[r2SCAN+DMFT at 600 K with a fixed double counting] orthorhombic lanthanum nickel zirconium nitride La4NiZr2N7 in Immm, #71, double counting: fixed, bands: r2scan, kelvin: 600: magnetic-ion character at the poorer band edge in DMFT, set to 0 if gapless or if a wide band determines the gap = 0.00 %
[r2SCAN] orthorhombic silver indium germanide Ag2InGe in Pmma, #51: E_form = 0.1 eV per atom
[r2SCAN] monoclinic yttrium aluminum nitride YAl4N5 in P2_1, #4: mass density = 3.81 g/cm^3, E_compound − E_competing phases = 97 meV atom⁻¹, E_coh = 5.84 eV per atom
[r2SCAN] cubic barium manganese selenide BaMn3Se4 in P-43m, #215: maximum local moment m_max = 4.33 μB, μ_0M_s = 0.00 T, energy by which FM order is favored over the best competing order = -75 meV per magnetic atom
[r2SCAN+U] rhombohedral vanadium oxide V7O12 in R3c, #161: bulk elastic modulus = 171 GPa
[r2SCAN] orthorhombic copper zinc oxide CuZn3O3 in Pmm2, #25: net magnetization = 0.0 μ_B/atom
[r2SCAN] NiInGe in I41/acd: E_form = -0.2 eV per atom
[PBEsol] hexagonal Ba-Co-Pd compound BaCoPd4 (21-31) surface in P-6m2, #187: surface energy per unit area = 1.4 J m⁻²
[PBEsol] cubic francium potassium arsenide FrK2As (100) surface in Fm-3m, #225 (remark: may be polar): surface energy per unit area = 0.4 J m⁻²
[r2SCAN] ZrTaN3 in Pba2: computed E_g (direct) = 1.25 eV
[HSE06] Cu2MgSnS4 in Pm: computed E_g (direct) = 0.65 eV [experiment: Cu2MgSnS4 (I-42m): band gap 1.6 eV]
[r2SCAN+U] Cs31Ti8O31 in P1 (remark: the magnetic order is undecided): net magnetization = 0.0 μ_B/atom